We ran r2SCAN-D4//PBE0-D3(BJ) on the gas-phase reaction Al(CH3CH(CH2)CH3)2Cp → Al(CH3CH(CH2)CH3)(CH3)Cp + CH3CHCH2 (remark: not checked against measurements) and found that its reaction enthalpy at 298 K is 80.4 kJ/mol.
When a shorted capacitor of wurtzite AlN (0001) between Al(111) electrodes (10 cation planes thick, fcc Al strained to fit the film, abrupt single-domain model) is calculated with TASK on r2SCAN+rVV10 geometries (remark: the same calculation in r2SCAN+rVV10 missed its lab check; an electrode reconstructed; includes any change in the interface's bonding), the electron barrier change ΔΦn upon polarization switching (away from the electrode minus toward it) is -0.14 eV.
When SiF4(OH)2²⁻ (aq) (singlet with an octahedral ligand arrangement) is calculated with B3LYP-D4/C-PCM with no outer waters, the O–H distance for the bond involving the most positive hydrogen atom is 0.966 angstrom, the zero-point energy (ZPE) is 98.9 kJ/mol and the coordination number of silicon is 6.
When the Σ7 (321)[-111] symmetric tilt grain boundary in rock-salt ZrN is calculated with PBEsol + Landauer transport (remark: the same calculation in r2SCAN missed its lab check on pure metals' clean boundaries), the area-normalized resistance is 1.14 fΩ m², the 1 − T̄ (T̄ = mean electron transmission probability) is 56.4 % and the Landauer conductance divided by cross-sectional area is 0.4963 ×10¹⁵ S/m².
When interstitial Rh in alpha-Al2O3 (R-3c) (charge -1, atom: Rh with 5 O at 2.00 to 2.56 Å and 4 Al at 2.17 to 2.59 Å, part of the defect) is calculated with HSE06 ΔSCF on r2SCAN geometries (remark: such values missed their lab check, which had only other elements), the Rh 3d core-level binding energy shift relative to substitutional Rh on the Al site in charge state 0 is -5.78 eV.
When an O atom (bonded to 3 In and 1 Ga; 3.03 Å from the defect) at interstitial H (charge +1; as a hydroxyl; nearest metals In at 2.6 Å, Ga at 2.6 Å, In at 2.8 Å, In at 3.1 Å and In at 3.1 Å) in amorphous In-Ga-Zn oxide (In:Ga:Zn = 3:2:1) is calculated with HSE06 on r2SCAN geometries (remark: such values missed their lab check; a learned potential made the glass; includes a lasting rearrangement of the glass), the ¹⁷O quadrupole coupling C_Q (eQV_zz/h) is -2.84 MHz.
When atomic I adsorbed on Si-terminated C54-TiSi2(111) precovered with 8.8 Br per nm² (slab cell with a surface area of 1.36 nm²) is calculated with r2SCAN+rVV10//rev-vdW-DF2 (remark: the same calculation in rev-vdW-DF2 missed its lab check on clean surfaces; the surface itself rearranges; the layer has a lower arrangement that the search missed; the search may have missed a lower arrangement of the layer; may include a further rebuilding of the surface; the layer is metastable), the E_ads (negative if bound) is -1.68 eV and the ΔE_ads relative to the clean surface (positive = weaker adsorption) is 0.77 eV.
We ran DFT-LDA on tetragonal (P42/nmc) ZrO2 with Al on 3.12% of the cation sites, Gd on 3.12% of the cation sites and compensating vacancies on 1.56% of the O sites (stress-free, one quasi-random Zr30AlGdO63 cell) (remark: the same calculation in r2SCAN+rVV10 missed its lab check) and found that its average clamped static dielectric constant is 36.4, its smallest principal value of εr^S (static) is 22.1, its intermediate principal low-frequency dielectric constant at constant strain, ionic plus electronic is 42.8 and its highest principal component of the static clamped-strain permittivity is 44.3.
We ran r2SCAN ΔSCF on r2SCAN+rVV10 geometries on a surface Hf atom (bonded to 6 O, and to O of the adsorbate; 1.5 Å below the adsorbate-free surface's top heavy atom; one of 2 alike) beside the adsorbed product of the step O-H* + Hf(OtBu)4 → O-Hf(OtBu)3* + tBuOH on hydroxylated monoclinic HfO2(-111), with 2.3 terminal OH and 2.3 bridging OH per nm² (coverage 0.76 per nm²) (remark: its lab check passed, but had no case like this; its calibration, in a metal, may not carry over; the product may have lower forms; less sure for a transition metal in a compound) and found that its BE(Hf 4f7/2) relative to E_vac of the surface prior to adsorption (single-line experimental calibration) is 21.54 eV.
We ran HSE06 hybrid DFT on polar orthorhombic (Pca21) HfO2 with Y on 6.25% of the cation sites, compensating vacancies on 1.56% of the O sites and uncompensated vacancies on 3.12% of the O sites (stress-free, one quasi-random Hf30Y2O61 cell, single domain, axis 1 the long one and 3 along the polarization as counted from fluorite) (remark: not checked against measurements; an electronic state is unsure) and found that its piezoelectric coefficient e33 is -1.31 C/m², its piezoelectric coefficient e31 is -1.42 C/m², its piezoelectric coefficient e32 is -1.19 C/m², its piezoelectric coefficient e15 is -0.21 C/m² and its piezoelectric coefficient e24 is 0.48 C/m².
We ran r2SCAN-D4//ωB97X-D3(BJ) on the gas-phase dissociation TiCl4(SMe2) → TiCl3(SMe2) + Cl (remark: not checked against measurements) and found that its ΔE_diss(0 K) is 3.60 eV.
We ran r2SCAN-D4//ωB97X-D3(BJ) on the gas-phase dissociative electron attachment e⁻ + tBuOH → CH3C(CH2)(CH3)OH⁻ + H (parent molecule: tert-butanol) (remark: not checked against measurements) and found that its thermodynamic threshold energy at 0 K is 3.66 eV.
When the aqueous cleavage of the Si-N bond of Si(SiH3)(NH2)2-NHSiH3 (a cluster model of silicon-rich nitride) by HF (extra explicit waters: 3, etchant: 1 M, mechanism: associative, path: alternative to the lowest found) is calculated with ωB97M-V/C-PCM//B3LYP-D4 (remark: this method missed its lab check; ωB97M-V's Si-N barriers are far below those from measured etch rates), the activation free energy at 25 °C (largest rise from the reactants or any earlier minimum) is 81.3 kJ/mol.
When HI on Al-terminated Al3Ta(110) is calculated with rev-vdW-DF2 (remark: some starts fell apart, so it may be short-lived), the change in zero-point vibrational energy (ZPVE) upon adsorption is 0.03 eV, the Bader net charge Q_ads is -0.07 e, the Δφ on adsorption at 1.4 nm² per adsorbate is -0.11 eV and the highest harmonic wavenumber of the adsorbate is 2041 1/cm.
When a substrate-free ZrO2 film 8 cation layers thick, cut parallel to the (-111) plane of the monoclinic P21/c crystal (lateral cell dimensions optimized, as-cut areas used, no adsorbates) is calculated with r2SCAN+rVV10 (remark: not checked against measurements), the ⟨M–O⟩ bond length of 2-coordinated surface O atoms is 1.98 angstrom, the average Bader charge of 2-fold coordinated surface O is -1.21 e, the ⟨M–O⟩ bond length of 3-coordinated surface O atoms is 2.15 angstrom, the average Bader charge of 3-fold coordinated surface O is -1.33 e, the ⟨M–O⟩ bond length of 4-coordinated surface O atoms is 2.20 angstrom and the average Bader charge of 4-fold coordinated surface O is -1.36 e.
We ran r2SCAN meta-GGA on Al at the Σ7 (0001) twist grain boundary in hcp Ru (Γ = 1/1.33 atoms/nm²) (remark: this method missed its lab check) and found that its min E_seg vs. substitutional solute in bulk Ru (E_seg < 0: segregation favored) is -0.57 eV.
We ran r2SCAN+rVV10 on copper cluster (n = 4) on a bare WC(0001) substrate with an tungsten-terminated surface (most stable configuration found, no reaction with the surface) (remark: this method missed its lab check) and found that its energy gain per atom on clustering of isolated adatoms (positive if clustering is favorable) is 0.17 eV, its energy to remove one atom from the cluster as an isolated adatom is 0.28 eV, its energy per metal atom referenced to the bulk phase of the metal is 0.15 eV, its average energy per atom needed to remove all atoms of the cluster from the surface to vacuum as free atoms is 3.99 eV and its energy required to break up into separate 2- and 2-atom clusters on the surface is 0.64 eV.
When the gas-phase reaction ScCp2(OSiMe3) → ScCp2 + OSiMe3 is calculated with CCSD(T)//PBE0-D3(BJ) (remark: not checked against measurements), the reaction enthalpy for bond cleavage at 298 K is 540.7 kJ/mol.
When gaseous B(AsH3) (name: (arsine)boron) is calculated with CCSD(T)//ωB97X-D3(BJ) (remark: not checked against measurements), the vertical IP is 6.79 eV, the adiabatic ionization energy is 6.66 eV, the E(neutral) − E(anion) with both at the neutral equilibrium geometry is 0.40 eV, the EA_ad (anion is a loosely bound fragment complex) is 0.79 eV and the VDE (anion optimizes to a loose complex of fragments) is 0.86 eV.
We ran ωB97X-D3(BJ) on the gas-phase reaction MoO2Br2 + Si(OH)(OSiH3)3 → MoO(OSi(OSiH3)3)(OH)Br2 (second reactant: a molecular model of a lone silanol; surface modeled: silica) and found that its ΔS_rxn at 298 K and 1 bar is -218.3 J/(mol K) and its ΔZPE_rxn is 6.3 kJ/mol.
When interstitial H in amorphous In-Ga oxide (In:Ga = 1:2) (180-atom sample no. 4) is calculated with r2SCAN + transition-state theory (remark: a learned potential made the glass; the activation energy is too high, to judge by measurements), the common logarithm of the defect's diffusion coefficient in cm² s⁻¹, charge state +1, 100 °C is -21.4, the common logarithm of the defect's diffusion coefficient in cm² s⁻¹, charge state +1, 200 °C is -17.3, the common logarithm of the defect's diffusion coefficient in cm² s⁻¹, charge state +1, 300 °C is -14.6 and the common logarithm of the defect's diffusion coefficient in cm² s⁻¹, charge state +1, 400 °C is -12.7.
When the gas-phase reaction TiCp2(NMe2)2 → TiCp2H(NMe2) + MeN=CH2 is calculated with PBE0-D3(BJ) (remark: not checked against measurements), the reaction enthalpy at 298 K is 117.0 kJ/mol and the entropy of reaction at 298 K and 1 bar is 179 J/(mol K).
We ran ωB97M(2)//PBE0-D3(BJ) on the gas-phase reaction Hf(NMe2)3(acac) → Hf(NMe2)3 + acac (acac: acetylacetonato) (remark: not checked against measurements) and found that its reaction enthalpy for bond cleavage at 298 K is 537.6 kJ/mol.
We ran ωB97X-D3(BJ) on gaseous TeCl⁺ (triplet, cation of: tellurium monochloride) and found that its vibrational zero-point energy is 0.030 eV and its ω_harm is 479 1/cm.
We ran r2SCAN meta-GGA on substitutional Zr on the Si sublattice at an anti-phase boundary on (110) in SiC (F-43m, No. 216) (with an in-plane translation away from the ideal structure, q = 0) and found that its nearest-neighbor distance of Zr on the site nearest the fault plane is 2.09 angstrom, its nearest-neighbor distance of Zr far from the fault is 2.107 angstrom and its relaxation volume far from the fault is 10.8 Å3.
When a Br atom (bonded to 3 Mo of the surface) of reacted HBr (split into Br (on Mo) and H (on Mo)) on Mo(110) with half a monolayer of O adsorbed at three-fold hollows in a (2×1) pattern (θ = 0.89 nm⁻²) is calculated with r2SCAN on r2SCAN+rVV10 geometries (remark: other products may be lower), the ground-state q_Bader(Br) is -0.43 e, the net Bader charge of the core-ionized bromine atom, core-hole charge included is 0.03 e and the gain in QTAIM electron population of the adsorbate due to the core hole (exaggerates the charge transfer) is 0.54.
When a-InGaZnO4 (cooled at 270 K/ps) with interstitial O (at a site where it rests at charge 0 as a peroxide ion, with O bonded to Ga at 1.98 Å, Ga at 2.12 Å, and O bonded to In at 2.09 Å, In at 2.22 Å) is calculated with HSE06 hybrid DFT (remark: a learned potential made the glass; not checked against measurements, and a related check on crystals missed; one site in one model), the (0/2-) charge transition level above the VBM is 1.07 eV.
When atomic O adsorbed on α-quartz SiO2(10-10) with 7.6 vicinal silanols per nm² (θ = 0.76 nm⁻²) is calculated with r2SCAN+rVV10 (remark: at best metastable, as a reacted form is lower in r2SCAN+rVV10; a bond of the surface opens), the sum of the net atomic Bader charges over the adsorbate is -0.86 e, the adsorption-induced change in vacuum level, ΔE_vac is -0.04 eV and the modulus of the adsorbate's Hirshfeld-projected spin magnetic moment is 0.00 μ_B.
We ran r2SCAN+rVV10//rev-vdW-DF2 on tetragonal rutile VO2 (remark: not checked against measurements; has imaginary modes; open d shells are described poorly without a U) and found that its heat of formation at 298 K from solid vanadium and O2 gas at 1 bar, with harmonic phonons is -2.682 eV per atom.
We ran r2SCAN+rVV10//rev-vdW-DF2 on surface-bound CN on the mixed Al/Co-terminated (110) plane of CoAl (slab cell with a surface area of 0.91 nm²) (remark: not checked against measurements; the energy of spin polarization is rev-vdW-DF2's; the slab's lower magnetic state isn't used) and found that its integral formation energy per adsorbate at 6.6 nm⁻² coverage, vs. CH4(g), NH3(g) and H2(g) is 1.97 eV.
We ran LAK ΔSCF on r2SCAN geometries on a W atom (bonded to 2 O at 2.06 to 2.43 Å and 8 W at 2.60 to 3.27 Å; in the electrode's outer plane) in a stack of monoclinic HfO2(010) between W(110) electrodes with 5.6 more O per nm² (remark: atoms' shifts narrowly missed their lab check; one small model of the interface) and found that its XPS binding energy of W 4f7/2 with respect to the Fermi level, calibrated to a single experimental line is 31.09 eV and its XPS binding-energy shift of W 4f referenced to the average line in the electrode's interior is -0.06 eV.
We ran rev-vdW-DF2 on P substitutional at the In site of freestanding single-layer InSe and found that its thermodynamically stable charge state with the Fermi level at mid-gap is 0.00 e.